Formula; Symmetry; System; Theory; Remark; net spin magnetization integrated over the cell [Bohr magnetons]
TaFeBa2O6; P4/mmm, #123; sulfur dopant on an oxygen site (next to 2 Ta), substitution level 1/24; r2SCAN; "not the ground state; doubtful"; 18.89